Task: estimate the detailed balance with unit sticking on RPBE//rev-vdW-DF2 result for AlH₂I adsorbate on D0₂₃-type ZrAl₃(110), Al termination (remark: the same calculation in rev-vdW-DF2 missed its lab check on binding energies).
Answer: log10 of the desorption rate constant in s⁻¹ (200 °C) -0.7, log10 of the desorption rate constant in s⁻¹ (300 °C) 2.4 and log10 of the desorption rate constant in s⁻¹ (400 °C) 4.6

Q: What does RPBE on r2SCAN+rVV10 geometries give for a shorted capacitor of wurtzite Al0.67Sc0.33N (0001) on Ti-ended TiN(111) and under W(110) (8 cation planes thick, ordered alloy with zigzag chains of the rarer cation, rock-salt TiN and bcc W strained to fit the film, abrupt single-domain model, polarized away from the top interface) (remark: not checked against measurements; the bottom electrode is strained by up to 5.6%)?
A: The out-of-plane electric field in the film (negative if it opposes the polarization) is 4.2 MV/cm.

Task: estimate the optB88-vdW//rev-vdW-DF2 result for the reaction Co(acac)3* → Co(CH3C(O)CHC(CH2)O)(acac)2* + H* on Co/Si-terminated CoSi(100) precovered with 3.8 I per nm² (1.56 nm² cell, acac: acetylacetonate) (remark: the same calculation in rev-vdW-DF2 missed its lab check on clean surfaces' barriers; the search may have missed a lower arrangement of the layer; any barrier to entering the layer is left out).
Answer: energy of the transition state relative to the gas-phase reactant -0.31 eV

Q: What does DFT (PBEsol) give for perovskite SrHfO3 with 1 In for Hf and 1 Nb for Hf in 8 formula units (lowest arrangement found, stress-free, space group P-1, pseudocubic axes a ≤ b ≤ c, single domain at 0 K and fixed strain) (remark: not checked against measurements)?
A: The permittivity between fields of ±1 MV/cm (along a) is 38.9, the polarization induced by 1 MV/cm (along a) is 3.36 μC/cm² and the energy density stored at 1 MV/cm (along a) is 1.66 J/cm³.

Task: estimate the HSE06-D3(BJ)//r2SCAN+rVV10 result for the reaction Si-H* + Ge(OEt)4 → Si-Ge(OEt)3* + EtOH (ligand exchange on a hydrogen-ended surface) on Si(100)-(2×1), with one H on each dimer atom (1.18 nm² cell) (remark: not checked against measurements).
Answer: adsorption energy before reaction (negative if bound) -0.70 eV, reaction energy (from the separated reactants to the separated products) -0.63 eV, reaction energy (from the separated reactants to the separated products, at the best site found) -0.77 eV, reaction energy (from the separated reactants to the adsorbed products, before desorption) -1.19 eV and desorption energy of the gaseous product 0.56 eV

Task: estimate the rev-vdW-DF2//r2SCAN+rVV10 result for the etch reaction FeCl2(s) + 2 CH3CN(g) → FeCl2(CH3CN)2(g) of bulk FeCl₂ crystal [C2/m] (remark: only r2SCAN+rVV10 has a lab check's verdict).
Answer: overall reaction energy per atom removed 0.10 eV

Q: What does rev-vdW-DF2 give for the reaction SiBr3* → SiBr2* + Br* on Si-terminated HfSi(210) (axes b < c < a)?
A: The Si-Br distance in the transition state (breaking bond) is 2.98 Å, the magnitude of the transition state's imaginary frequency (rigid slab) is 71 cm-1, the net Bader charge on the adsorbate in the transition state is -0.90 e and the zero-point correction to the forward barrier is -0.01 eV.

Q: What does CCSD(T)//ωB97X-D3(BJ) give for the gas-phase dissociative electron attachment e⁻ + Ni(CO)2(CNMe) → Ni(CO)2⁻ + CNMe (CNMe: methyl isocyanide) (remark: not checked against measurements; some of this molecule's thresholds have a large triples correction; spin-contaminated)?
A: The thermochemical threshold energy at 0 K is 1.29 eV.

Task: estimate the RPBE on rescaled rev-vdW-DF2 geometries result for subsurface S interstitial in Rh(110) (1.6 S/nm², most stable site at a depth of 2.15–4.3 Å) (remark: the same calculation in rev-vdW-DF2 missed its lab check on pure metals; metastable, as a structure with a displaced host atom lies lower).
Answer: absorption energy (S taken from gaseous H2S minus H2, negative if exothermic) 2.30 eV and energy relative to S on the surface 4.11 eV

Task: estimate the HSE06 hybrid DFT result for substitutional Nb on the Hf site in monoclinic HfO₂ (charge 0, spin 1/2, about C1 symmetry, nucleus: Hf with 7 O at 2.03 to 2.26 Å, 3.28 Å from the atom with the most spin) (remark: hardly checked against measurements for such a metal; the isotropic part lacks core polarization).
Answer: isotropic ¹⁷⁷Hf hyperfine coupling a 7.40 MHz and axial ¹⁷⁷Hf hyperfine coupling b (A∥ = a + 2b) 0.30 MHz

Q: What does HSE06 hybrid DFT give for Cl on S's site next to N on S's site in 2H-MoS2 [P63/mmc] (2H polytype, at the measured lattice, charge -1, Cs symmetry)?
A: The mean distance from N to 3 Mo neighbours (for the defect's N) is 1.979 Å.

Q: What does PBEsol on HSE06 geometries give for a defect pair of a Ga monovacancy and substitutional Sn on the Ga site in zinc-blende GaAs [F4̄3m, #216] (charge state 0, S = 1, approximately Cs symmetry) (remark: probably depends on the cell's size)?
A: The net spin on all the As atoms is 1.66 electrons, the net spin on all the Ga atoms is 0.34 electrons and the net spin on all the Sn atoms is 0.01 electrons.

Task: estimate the DD-RSH-CAM result for substitutional B on the Si site in 4H-SiC (substitutional site 2b, coordination number 4 with C ligands, mean bond length at the site 1.89 Å) (remark: this method missed its lab check on levels).
Answer: emission width at 300 K (electron capture at charge 0) 0.64 eV

Task: estimate the RPBE on r2SCAN geometries result for Zn substituting for Nb in amorphous NbN (mean of the per-site values) (remark: not checked against measurements; a learned potential made the glass).
Answer: substitution energy (against bulk Zn and bulk Nb) 2.20 eV

Task: estimate the TASK result for Al on Ga's site near the interface of amorphous HfO2 on amorphous InGaZnO4 (2.9 Å into the amorphous InGaZnO4 from interface 1) (remark: one site in one model; one charge is only metastable; the glass itself may hold the carrier; involves a charge at which the stack's own anions bond to each other; the same calculation in HSE06 missed its lab check).
Answer: transition level above valence band of amorphous InGaZnO4 (+2/+1) -0.10 eV

Q: What does rev-vdW-DF2//r2SCAN+rVV10 give for the removal of one surface atom as TiF4(g) on clean SrO-terminated tetragonal SrTiO₃(001) surface after substitution of 9.9 O nm⁻² by 2 F each (cell area 1.21 nm²) (remark: not checked against measurements; a rebuilt layer, which a real surface needn't reach; an upper bound)?
A: The removal energy (at the easiest site found, with any ligands taken from the surface) is 4.76 eV.

Task: estimate the r2SCAN on PBEsol geometries result for randomly placed B atoms on Al sites in NiAl [Pm-3m] (6.1 per 100 lattice sites, or 12% of the Al sites) (remark: many defects may have changed form on relaxing).
Answer: rough share of the projected density of states at the Fermi level (on Ni) 90 %, rough share of the projected density of states at the Fermi level (on Al) 8 % and rough share of the projected density of states at the Fermi level (on B) 2 %

Q: What does RPBE//rev-vdW-DF2 give for the reaction Ru(CH2CHCHCH2)(PhEt)* → Ru(CH2CHCHCH2)* + PhEt* on Ru(0001) precovered with 0.6 PhEt per nm² (1.59 nm² cell, PhEt: ethylbenzene) (remark: a bond is so stretched that an adsorbate may be little more than its pieces; the top lies below the separated reactants or products)?
A: The activation barrier from the adsorbed reactant is -0.02 eV.

Task: estimate the HSE06 on r2SCAN geometries result for an O atom (bonded to 3 In and 1 Ga; 2.55 Å from the defect) at an O vacancy with one H 3.3 Å away (charge -1; as H on metal; the missing O was bonded to 2 Ga and 1 Zn; the metals nearest to the vacant site are Ga at 1.6 Å, In at 2.0 Å, Ga at 2.2 Å, Zn at 3.3 Å and In at 3.7 Å) in amorphous In-Ga-Zn-O (In:Ga:Zn = 10:1:1) (remark: such values missed their lab check; a learned potential made the glass; it may ionize in a larger cell; metals trap two of the electrons, and in HSE06 such forms are almost never as stable as charge +1; includes a lasting rearrangement of the glass).
Answer: quadrupole coupling C_Q of ¹⁷O 3.93 MHz

Q: What does r2SCAN on HSE06 geometries give for substitutional Hg on the Ga site in monoclinic Ga₂O₃ (charge 0, spin 1/2, on the Ga site with 6 O at a mean 2.00 Å, about C1 symmetry, nucleus: Ga with 4 O at 1.83 to 1.85 Å, 3.32 Å from the atom with the most spin)?
A: The quadrupole coupling eQVzz/h of ⁶⁹Ga is 13.8 MHz and the net spin on the atom (in its Voronoi cell) is 0.000 electrons.

Task: estimate the r2SCAN meta-GGA result for Mg diffusion along the Σ5 (001) twist grain boundary in fcc Cu (remark: this method missed its lab check; may depend on the cell's width).
Answer: migration barrier of the pair of substitutional Mg and a vacancy on Cu sites (along [310]) 0.62 eV and migration barrier of the pair of substitutional Mg and a vacancy on Cu sites (along [-130]) 0.85 eV

Q: What does B3LYP-D4/C-PCM with no outer waters give for aqueous [Ru(SO4)(OH)(H2O)4]⁻ (octahedral, singlet, ligand bound by 1 sulfuryl O; ligand, in any protonation state: sulfate)?
A: The bond length from Ru to the ligand's sulfuryl O is 2.143 Å, the bond length from Ru to hydroxide is 2.076 Å, the shortest bond length from Ru to water is 2.148 Å and the longest bond length from Ru to water is 2.215 Å.

Q: What does TASK on r2SCAN+rVV10 geometries give for a shorted FeCAP made of (001)-oriented Pca21 Hf₀.₅Zr₀.₅O₂ and Mo(110) electrodes (8 cation planes thick, ordered alloy, bcc Mo strained to fit the film, abrupt single-domain model, polarization counted from cubic fluorite, with 1 O added for each outermost cation at its top interface, polarized toward the top interface) (remark: not checked against measurements)?
A: The out-of-plane electric field in the film (negative if it opposes the polarization) is 0.1 MV/cm.

Task: estimate the DFT (PBEsol) result for a single Bi adatom on Os(0001) (remark: the same calculation in r2SCAN+rVV10 missed its lab check on barriers).
Answer: hopping diffusion barrier in the easiest direction 0.146 eV